Pt2Cu4Al [Cm]
functional: DFT-PBEsol
a: 4.691 angstrom
lattice constant b: 2.701 angstrom
lattice parameter c: 14.52 angstrom
density ρ: 12.19 g/cm^3
average distance from each atom to its closest neighbor: 2.530 angstrom
mean interatomic distance between platinum and its 12 nearest neighbouring atoms: 2.726 angstrom

CsCuZnSe2 [Cmme], neutral interstitial Cu (Cu_i), 30-site supercell, all Δμ = 0 relative to the elemental phases
functional: DFT-PBEsol
formation enthalpy: 1.28 eV

VMo2B2 [P4/mbm], (101) slab, 8.2 Å thick layer
functional: DFT (r2SCAN)
specific surface energy: 3.65 J/m^2

Y4Ag [I4/m], neutral interstitial Ag (Ag_i), 25 atoms/cell
functional: DFT (r2SCAN)
maximum displacement of a host atom from its unrelaxed position: 0.401 angstrom

MgHg2ZnTe4 [R3m], neutral Hg vacancy defect (Vac_Hg) (site 2 of 2), 32 atoms/cell
functional: SG4
calculated max. energy gap near EF: 0.379 eV
calculated E_LUMO − E_HOMO: 0.000 eV

La8As3P3N [R-3m], neutral As vacancy defect (Vac_As), 30-site supercell, all Δμ = 0 relative to the elemental phases
functional: PET-MAD-S 1.6 (machine-learned potential)
remark: doubtful: this method may have relaxed the cell to another structure than the given one
formation enthalpy: 4.27 eV

V2MoMn [F-43m], (110) surface, 6.2 Å film
functional: DFT (r2SCAN)
vacuum work function: 4.77 eV

RuAl5 [I4/mcm], neutral interstitial Al (Al_i), 24 atoms/cell
functional: DFT (r2SCAN)
maximum displacement of a host atom from its unrelaxed position: 0.188 angstrom

Sr2CuSi2O7 [P-421m]
functional: TASK
largest local magnetic moment (spin contribution): 0.711 μ_B

WMo [P4/nmm]
functional: r²SCAN+SOC
atomic volume: 15.8 A^3/atom

CsH6AsC2Se2 [C2/c], Bi-on-As substitution (Bi_As), site fraction 1/4
functional: hybrid DFT (HSE06)
a: 10.20 angstrom
lattice constant b: 10.36 angstrom
lattice parameter c: 9.980 angstrom
⟨dNN⟩ (dopant site, 2-fold coordination): 2.224 angstrom
ΔV/V (per-atom volumes): 2.323 %

Mg2Hg3Zn2SbTe6 [P1], two dopants in close proximity
functional: r²SCAN+D4
calculated E_LUMO − E_HOMO: 0.000 eV

Hf3Ti2TaN6 [C2/m], (010) slab, 4.7 Å thick layer
functional: HISS
D(E) averaged from about 0.2 eV below to about 0.2 eV above EF: 0.513 states/eV per atom

MgZn4S3Te2 [R3m], (11-20) surface, 4.0 Å film
functional: hybrid DFT (HSE06)
average distance from each atom to its closest neighbor: 2.370 angstrom
film thickness (nucleus to nucleus): 3.059 angstrom
minimum interatomic distance: 2.249 angstrom

CaAsSe3 [P1], S substituting for As (site 1 of 2), 1 in 6
functional: vdW-DF2
remark: doubtful: it includes the strain energy of another functional's geometry
energy of substitution: 0.83 eV

Ag4Al3 [R-3m], (11-20) slab, 5.8 Å thick layer
functional: DFT (LDA)
calculated band gap: 0.00 eV